gaseous InBrI, name: bromoiodoindium | ωB97X-D3(BJ) | In–Br distance: 2.476 Å | In–I distance: 2.647 Å | ∠Br–In–I: 120 degrees
gaseous InBr3(CO) | PBE0-D3(BJ) | distance from the central In to the ligand Br atom: 2.452 Å | distance from the central In to the ligand C atom: 2.613 Å | IAO partial charge of the central In atom: 0.74 e | Bader charge of the central In atom: 1.46 e
gaseous InBr2 | PBE0-D3(BJ) | distance from the central In to the ligand Br atom: 2.501 Å | IAO partial charge of the central In atom: 0.58 e | Bader charge of the central In atom: 0.99 e